First-principles data

r2SCAN+rVV10 gives AlMe3 adsorbed on bare monoclinic WO3(001) (associative (non-dissociative) adsorption at 0.92 nm⁻²) (remark: the gap nearly closes, so it's sensitive to the cell and method; at best metastable, as a reacted form is lower in r2SCAN+rVV10) a shortest bond from adsorbate Al to surface O of 1.92 Å, a largest Al-C bond length change upon adsorption of 0.054 Å and a largest C-H bond length change upon adsorption of 0.011 Å.
r2SCAN+rVV10 predicts that AlHMe2 adsorbed on Si(100)-(2×1), with one OH and one H on each dimer, and every OH on the same side of the row (associative (non-dissociative) adsorption at 0.85 nm⁻²) has a shortest bond from adsorbate Al to surface O of 1.93 Å, a largest Al-H bond length change upon adsorption of 0.051 Å and a largest Al-C bond length change upon adsorption of 0.018 Å.
rev-vdW-DF2 predicts that AlCl3 on p(2×1)-O/W(110), 0.5 ML O in threefold hollows (associative (non-dissociative) adsorption at 0.88 nm⁻²) (remark: at best metastable, as a reacted form is lower in r2SCAN+rVV10) has a shortest bond from adsorbate Al to surface O of 1.82 Å.
r2SCAN+rVV10 gives AlMe3 adsorbed on GaN(10-10), with one OH on each top Ga and one H on each top N (associative (non-dissociative) adsorption at 1.01 nm⁻²) a shortest bond from adsorbate Al to surface O of 1.89 Å and a largest Al-C bond length change upon adsorption of 0.053 Å.